First-principles data

Task: estimate the PBE0-D3(BJ)//ωB97X-D3(BJ) result for gas-phase negative ion formation via e⁻ + WClBr₃ → WClBr₂⁻ + Br (remark: not checked against measurements).
Answer: thermochemical threshold at 0 K 1.34 eV

Q: What does DFT (r2SCAN) give for an O atom (bonded to 2 Ga and 1 Zn; 2.50 Å from the defect) at an O vacancy (charge 0; the missing O was bonded to 2 In, 1 Ga and 1 Zn; nearest metals Zn at 1.8 Å, In at 1.9 Å, In at 2.7 Å, Ga at 3.3 Å and Ga at 3.5 Å) in a-InGaZnO₄ obtained at a quenching rate of 270 K ps⁻¹ (remark: not checked against measurements; a learned potential made the glass; includes a lasting rearrangement of the glass; with the core hole its sign may differ)?
A: The initial-state contribution to the O 1s binding energy shift from the average over O atoms in the defect-free film is 0.01 eV and the O 1s binding energy shift in the initial-state approximation, relative to the same atom without the defect is -0.06 eV.

Q: What does r²SCAN+rVV10//rev-vdW-DF2 give for SiF₃* → SiF₂* + F* on Ru(0001) (remark: not checked against measurements)?
A: The ΔE_rxn (species adsorbed separately) is 0.77 eV.

Task: estimate the ωB97M-V//ωB97X-D3(BJ) result for the reaction AlH(OH)₂⁺(g) → AlH(OH)⁺(g) + OH(g) (remark: not checked against measurements; a structure keeps a stray imaginary mode).
Answer: fragmentation energy at 0 K 1.83 eV

Q: What does r²SCAN on r²SCAN+rVV10 geometries give for a surface O atom (bonded to 2 H and Hf; donating an H bond to F; 0.4 Å above the adsorbate-free surface's top heavy atom) beside intact adsorbed WF6 on OH-terminated amorphous HfO₂ (6.7 OH nm⁻²) (coverage 0.84 per nm²) (remark: one small patch, and a learned potential made the glass; partly dissociated, with a bond stretched by over 18%; a bond of the surface opens)?
A: The ground-state Bader charge of O is -1.31 e and the Bader charge on core-ionised O, counting the hole's positive charge is -0.82 e.

Q: What does transition-state theory on optB88-vdW//r²SCAN+rVV10 give for the reaction butanal → C4H7O* + H* (by C-H scission) on clean Mo(110) (1.12 nm² cell, gas at 10 Pa) (remark: r2SCAN+rVV10 missed its lab check on sticking probabilities; assumes that the H is carried off)?
A: The log10 of the net rate per site in s⁻¹ at 150 °C, ignoring competing reactions is 4.5, the log10 of the net rate per site in s⁻¹ at 250 °C, ignoring competing reactions is 4.4, the log10 of the net rate per site in s⁻¹ at 350 °C, ignoring competing reactions is 4.4 and the log10 of the net rate per site in s⁻¹ at 450 °C, ignoring competing reactions is 4.4.

Q: What does optB88-vdW//r²SCAN+rVV10 give for (1-ethyl-1,4-cyclohexadiene)(ethylbenzene)ruthenium adsorbed on a full inhibitor layer of (dimethylamino)trimethylsilane (bound by SiMe3(NMe2) + H* → SiC3H9* + C2H7N; 2.8 per nm²), less one molecule per cell, on amorphous SiO₂ surface with an OH density of 4.1 nm⁻² (1.45 nm² cell) (remark: not checked against measurements; one patch of a glass that a learned potential made; the slab has a lower form)?
A: The molecular E_ads, negative for exothermic adsorption is -1.15 eV.

Task: estimate the r²SCAN+rVV10 result for Gd-doped wurtzite AlN with Gd on 33.3% of cation sites ((0001) film at 0% biaxial strain, one quasi-random Al32Gd16N48 cell).
Answer: average AIM (Bader) charge of Al 2.48 e, average AIM (Bader) charge of Gd 1.85 e and average AIM (Bader) charge of N -2.27 e

Q: What does transition-state theory on r²SCAN+rVV10 give for the reaction Ru(tmm)(CO)3 → Ru(tmm)(CO)2* + CO (Ru(tmm)(CO)3 = tricarbonyl(trimethylenemethane)ruthenium) at a full inhibitor layer of acetylacetone (enol) (bound by Hacac + OH* → C5H7O2* + H2O; 2.0 per nm²) on amorphous TiO2 with 4.1 OH per nm² (1.46 nm² cell, gas at 10 Pa) (remark: not checked against measurements; an unconfirmed saddle; one patch of a glass that a learned potential made; with estimated vibrations)?
A: The log10 of the net rate per site in s⁻¹ at 150 °C, ignoring competing reactions is -16.7, the log10 of the net rate per site in s⁻¹ at 250 °C, ignoring competing reactions is -13.7 and the log10 of the net rate per site in s⁻¹ at 350 °C, ignoring competing reactions is -11.6.

Task: estimate the DFT (r2SCAN) result for O vacancy near the amorphous SiO₂/amorphous InGaZnO₄ interface (model 2) (3.0 Å into the amorphous SiO2 from interface 2, at a site bonded to 2 Si, Fermi level at the VBM of amorphous InGaZnO4, against O2 molecules) (remark: one site in one model; a nearby site is lower; a lower state of another sort isn't counted; not checked against measurements).
Answer: E_f (q = 0) 5.39 eV

Task: estimate the HSE06 (partly with r²SCAN force constants) + T-matrix and Boltzmann transport result for Mg on Ga's site in beta-Ga2O3 (C2/m) (octahedral Ga site, charge -1, no free-carrier scattering, 1e20 defects/cm³) (remark: the same calculation in r2SCAN missed its lab check on dopants that give free carriers; the defect's scattering is probably a little low).
Answer: average rate of phonon scattering by defects at 1.5 THz 0.27 ns⁻¹, average rate of phonon scattering by defects at 2 THz 1.0 ns⁻¹, average rate of phonon scattering by defects at 3 THz 3.9 ns⁻¹, average rate of phonon scattering by defects at 4 THz 20 ns⁻¹ and average rate of phonon scattering by defects at 6 THz 66 ns⁻¹

Task: estimate the r²SCAN with HSE06 band edges result for Ga on Mg's site in MgAl2O4 spinel (Fd-3m) (with the pure elements as reservoirs) (remark: not checked against measurements).
Answer: formation energy with the Fermi level at midgap 1.93 eV and most stable charge state with the Fermi level at midgap 1 e

Task: estimate the TASK result for the •Si≡Si_2Ge defect in the near-interface region of nitrided SiO₂ on Si-lattice-matched strained Si₀.₇₅Ge₀.₂₅(110) (1.0 Å into the Si0.75Ge0.25 from interface 2) (remark: one site in one model; the same calculation in HSE06 failed its lab check on Si and SiC).
Answer: effective electron correlation energy, U_eff, of the defect in charge state 0 0.82 eV

Q: What does r²SCAN on r²SCAN+rVV10 geometries give for a C atom (bonded to H, O and 2 C) of intact adsorbed AlMe2(OiPr) on AlN(0001) with 0.75 ML NH₂ and 0.25 ML NH₃ together capping every top Al atom (coverage 1.00 per nm²) (remark: the slab has an unscreened polarization field)?
A: The ground-state Bader charge of C is 0.61 e, the Bader charge on core-ionised C, counting the hole's positive charge is -0.52 e and the adsorbate Bader electron gain in the core-hole state (overstates charge transfer) is 0.09.

Task: estimate the DFT (r2SCAN) result for an unsupported nanowire of diameter 1.04 nm with its axis along [111], made of rhodium silicide (RhSi) (P2₁3) (54 atoms per repeat, as Rh27Si27) (remark: partly reconstructed from the ideal cut).
Answer: average relaxation-induced bond strain with respect to the ideal as-cut geometry -1.3 % and maximum internuclear distance across the wire 9.9 Å

Q: What does ωB97M(2)//PBE0-D3(BJ) give for the gas-phase reaction Y(mmp)3 → Y(mmp)2 + mmp (mmp: 1-methoxy-2-methyl-2-propoxo) (remark: not checked against measurements; the functionals disagree widely)?
A: The bond strength as the dissociation enthalpy at T = 298 K is 546.1 kJ/mol.

Task: estimate the PBEsol on HSE06 geometries result for a Mn-on-Ga substitution (Mn(Ga)) in gallium nitride (GaN) (charge 0, spin 2, about C3v symmetry, nucleus: Ga with 4 N at 1.94 to 1.95 Å, 4.5 Å from the atom with the most spin, mean of 3 alike).
Answer: ⁶⁹Ga quadrupole coupling constant 1.52 MHz and site spin magnetisation (Voronoi-cell integration) 0.000 electrons

Q: What does DFT (r2SCAN) give for a V_O+2H complex in a-InGaZnO (In:Ga:Zn = 2:3:1) (Fermi level at the conduction band minimum, against ½O2 and ½H2) (remark: a learned potential made the glass; not checked against measurements)?
A: The σ(E_f) over sites, q = +2 is 0.53 eV and the σ(E_f) over sites, q = 0 is 0.42 eV.

Task: estimate the DFT (r2SCAN) result for an H atom (neighbours Zn at 1.71 Å (which has 4 O), Zn at 1.86 Å (3 O); nearest O at 2.41 and 2.43 Å) with the most spin in its sphere at interstitial H (charge 0; as H on metal; nearest metals Zn at 1.7 Å, Zn at 1.9 Å, Zn at 2.7 Å, In at 2.8 Å and Zn at 2.8 Å) in amorphous In-Ga-Zn oxide (In:Ga:Zn = 1:3:2) (remark: a learned potential made the glass; this form is never the stable one in HSE06).
Answer: s-projected atomic spin population (PAW sphere) 0.206 electrons

Q: What does r²SCAN+rVV10 give for a free-standing (010) slab of monoclinic (P21/c) ZrO₂ with 6 cation layers (in-plane lattice relaxed, with areas as cut, bare) (remark: not checked against measurements; the k-mesh can miss a band edge)?
A: The average bulk-based EA of the two surfaces is 3.92 eV.

Q: What does RPBE//rev-vdW-DF2 give for the reaction of IrF₆ gas with 3 CH₃CH₂I gas to form solid iridium, 3 C₂H₂(g), 6 HF(g) and 3 HI(g) (remark: this method missed its lab check, putting depositions too far uphill)?
A: The reaction energy from total electronic energies is 3.25 eV, the ΔrG at 200 °C, pi = 1 bar for every gas is -2.97 eV, the ΔrG at 300 °C, pi = 1 bar for every gas is -4.10 eV and the ΔrG at 400 °C, pi = 1 bar for every gas is -5.24 eV.

Q: What does DFT (r2SCAN) give for an O atom (neighbours Zn at 1.95 Å (which has 4 O), In at 2.03 Å (6 O), In at 2.06 Å (5 O); 2.58 Å from the defect) at interstitial H (charge -1; as H on metal; nearest metals Ga at 1.6 Å, In at 2.1 Å, Ga at 2.9 Å, Ga at 3.3 Å and Ga at 3.7 Å) in amorphous 2:1:1 indium-gallium-zinc oxide (remark: not checked against measurements; a learned potential made the glass; usually not the lowest form at this charge; includes a lasting rearrangement of the glass; without the cell's charged background, about 0.2 eV higher per unit of positive charge; with the core hole its sign may differ)?
A: The initial-state contribution to the O 1s binding energy shift from the average over O atoms in the defect-free film is -0.47 eV and the O 1s binding energy shift in the initial-state approximation, relative to the same atom without the defect is -0.43 eV.

Task: estimate the RPBE on rescaled r²SCAN geometries result for interstitial O in WC (P-6m2) (under 1 bar of O2, if no compound forms) (remark: not checked against measurements).
Answer: log10 of the equilibrium concentration of dissolved O in atoms per host atom at 100 °C -39.8, log10 of the equilibrium concentration of dissolved O in atoms per host atom at 400 °C -24.5 and log10 of the equilibrium concentration of dissolved O in atoms per host atom at 800 °C -17.4

Q: What does ωB97X-D3(BJ) give for gaseous MoCp2(OMe)⁻ (singlet, anion of: bis(cyclopentadienyl)(methoxo)molybdenum)?
A: The shortest center-to-ligand Mo-C distance is 2.215 Å, the longest Mo–C distance from the central atom to a ligand is 2.319 Å, the Mo–O interatomic distance is 2.089 Å, the ∠Cp–Mo–Cp is 148 degrees and the ∠Cp–Mo–O is 106 degrees.